DFT results

* monoclinic zirconium dioxide, tellurium incorporated on the oxygen sublattice, O site with Zr coordination number 3 and average bond distance 2.09 Å, supercell moment 1 μB for charge +3, 0 μB for charge +2, metastable atomic arrangement for charge +3: HSE06 (remark: it has rearranged away from the named sites; one charge is never the lowest (negative U); the host also self-traps holes; such barriers missed their lab check, and real ones can be far lower) classical capture barrier from the configuration-coordinate curves (hole capture at charge +2) 0.41 eV, Marcus capture barrier (hole capture at charge +2) 0.29 eV
* perovskite GdScO3, (001) film at +1% biaxial strain, space group P21/m, pseudocubic axes a ≤ b: LDA (remark: the same calculation in PBEsol on the r2SCAN+rVV10 structure missed its lab check) optical permittivity along a 4.94, optical permittivity along b 4.68, optical permittivity along c 4.94
* isolated neutral Fe–Mo atom pair, lowest state found, referenced to the free atoms: scalar-relativistic LDA (remark: not checked against measurements) interaction energy (0.6 Å apart) 971.0 eV, interaction energy (0.7 Å apart) 522.6 eV, interaction energy (0.8 Å apart) 286.5 eV, interaction energy (0.9 Å apart) 162.1 eV, interaction energy (1 Å apart) 92.89 eV, interaction energy (1.1 Å apart) 52.37 eV
* bixbyite indium(III) oxide [Ia-3], oxygen self-interstitial adjacent to the oxygen self-interstitial, q = 0: r2SCAN Bader charge of In (mean over 2 atoms 2.9 Å from the defect's centre) 1.96 e, Bader charge of O (one atom 3.1 Å from the defect's centre) -1.28 e, Bader charge of O (one atom 3.2 Å from the defect's centre) -1.28 e, Bader charge of O (mean over 2 atoms 3.6 Å from the defect's centre) -1.28 e, Bader charge of O (mean over 2 atoms 3.7 Å from the defect's centre) -1.27 e, Bader charge of O (mean over 2 atoms 4.0 Å from the defect's centre) -1.29 e
* periclase (magnesia), nitrogen incorporated on the oxygen sublattice adjacent to a magnesium monovacancy, most favourable atomic arrangement for each defect charge: r2SCAN (remark: not checked against measurements) relaxation volume (charge +1, Fermi level at the valence band top) 7.3 Å³, relaxation volume (charge +1, Fermi level at the conduction band bottom) 17.1 Å³
* β-gallium(III) oxide [C2/m], chromium incorporated on the gallium sublattice, uncharged, at the octahedral gallium position, 3 unpaired e⁻, 1×10²⁰ defects per cm³: HSE06 (partly with r2SCAN force constants) + T-matrix and Boltzmann transport (remark: the same calculation in r2SCAN missed its lab check; leaves out scattering by the defect's spin or reorientation) mean phonon-defect scattering rate from the mass change alone (1.5 THz) 0.027 ns⁻¹, mean phonon-defect scattering rate from the mass change alone (2 THz) 0.098 ns⁻¹, mean phonon-defect scattering rate from the mass change alone (3 THz) 0.50 ns⁻¹, mean phonon-defect scattering rate from the mass change alone (4 THz) 4.1 ns⁻¹, mean phonon-defect scattering rate from the mass change alone (6 THz) 8.4 ns⁻¹
* Al(C2H5)(acac) adsorbed on Al/Ir-terminated IrAl(110), acac: acetylacetonate: rev-vdW-DF2 shortest bond from adsorbate Al to surface Ir 2.51 Å, shortest bond from adsorbate Al to surface Al 2.75 Å, shortest bond from adsorbate C to surface Ir 2.21 Å, shortest bond from adsorbate O to surface Al 1.86 Å, Al-C bond length within the adsorbate 1.96 Å, longest C-C bond length within the adsorbate 1.54 Å
* reactant complex of the gas-phase oxidative addition Rh(MeCp) + NH3 → RhH(MeCp)(NH2), triplet state: ωB97X-D3(BJ) entropy at 298 K and 1 bar relative to the separated reactants -127.1 J/(mol K), total Hirshfeld charge on the first reactant's atoms -0.20 e, net spin population on the first reactant's atoms 1.94